Simulation summary

## ordered Cd0.5Zn0.5Te (P3m1), ε_biax = -2.4% in the (0001) plane
bond-order (force field) results
strain energy: 7.345 meV per atom
direction-averaged in-plane stress σip (positive for tension): -1.728 GPa

## ZnSnO3 (C2/m), ε_biax = +0.8% in the (100) plane
rigid-ion Morse (force field) results
strain energy: 1.054 meV per atom
direction-averaged in-plane stress σip (positive for tension): 1.737 GPa

## BaCaAu2Si2 (Pmm2), -1.5% uniaxial strain along [001]
PBEsol results
remark: doubtful
strain energy: 1.739 meV per atom

## ordered In0.75Ga0.25N (P63mc), ε_biax = +1% in the (10-10) plane
LDA results
strain energy: 2.168 meV per atom
direction-averaged in-plane stress σip (positive for tension): 2.654 GPa